First-principles data

InGaAlP3 [P3m1] (starting from P3m1 structure 2) was studied in optB88-vdW (remark: doubtful: it includes the strain energy of another functional's geometry), where its energy relative to the P3m1 (form 1) phase equals -1.070 meV atom⁻¹.